Compound	Space group	Functional	Result
tetragonal Mn₂LaSr₂O₇	I4mm, No. 107	r²SCAN+U	NN Mn–O separation 1.89 Å; NN La–O separation 2.35 Å; NN Sr–O separation 2.48 Å
Zr3Au2Al7	R-3m	r2SCAN	nearest-neighbour Al–Al distance 2.60 Å; NN Au–Al separation 2.64 Å; NN Zr–Al separation 3.05 Å; NN Zr–Au separation 3.09 Å
orthorhombic TiLiRb₂Sb₂	Ibam, No. 72	r²SCAN+rVV10	NN Ti–Sb separation 2.76 Å; NN Li–Sb separation 2.93 Å; NN Rb–Li separation 3.69 Å
orthorhombic ordered RuI₂.₅Cl₀.₅	Amm2, No. 38	r²SCAN+rVV10	NN Ru–Cl separation 2.37 Å; NN Ru–I separation 2.64 Å
KSn(C2O4)F	P21/c	r²SCAN+rVV10	NN C–O separation 1.23 Å; NN Sn–F separation 2.03 Å; NN K–F separation 2.64 Å
α-Mg₄B₂S₆O₂₅	-	r2SCAN	NN B–O separation 1.35 Å; NN S–O separation 1.45 Å; NN Mg–O separation 2.00 Å
orthorhombic C₁₂H₈Br₂FeN₄	Pnnm, No. 58	r²SCAN+rVV10	NN C–H separation 1.08 Å; NN C–N separation 1.16 Å; nearest-neighbour C–C distance 1.38 Å; NN Fe–N separation 2.14 Å; NN Fe–Br separation 2.62 Å
monoclinic Fe₃CaTl₂F₁₂	C2/m, No. 12	r²SCAN+U	NN Fe–F separation 1.91 Å; NN Ca–F separation 2.26 Å; NN Tl–F separation 2.69 Å
orthorhombic Au₂MgSr	Pnma, No. 62	r2SCAN	NN Mg–Au separation 2.69 Å; NN Sr–Au separation 3.27 Å
monoclinic C₁₂H₁₄O₄Zn	Cc, No. 9	r²SCAN+rVV10	NN H–C separation 1.09 Å; NN C–O separation 1.26 Å; nearest-neighbour C–C distance 1.51 Å; NN Zn–O separation 1.93 Å
triclinic C₁₈H₂₆	P1̄, No. 2	r²SCAN+rVV10	NN C–H separation 1.08 Å; nearest-neighbour C–C distance 1.35 Å
tetragonal PdRhSr₂N	P4/mmm, No. 123	r2SCAN	NN Rh–N separation 1.87 Å; NN Sr–N separation 2.68 Å; NN Sr–Pd separation 3.27 Å
monoclinic Ga₂InAu₈	C2/m, No. 12	r2SCAN	NN Au–Ga separation 2.60 Å; nearest-neighbour Au–Au distance 2.80 Å; NN Au–In separation 2.85 Å
monoclinic GaAu₆Ge₂	C2/m, No. 12	r2SCAN	NN Au–Ge separation 2.59 Å; NN Au–Ga separation 2.62 Å
monoclinic VPuO₃	P2₁/c, No. 14	r²SCAN+U	NN V–O separation 1.96 Å; NN Pu–O separation 2.35 Å
monoclinic NpFe₂K₂O₆	Cm, No. 8	r²SCAN+U	NN Np–O separation 2.06 Å; NN Fe–O separation 2.09 Å; NN K–O separation 2.65 Å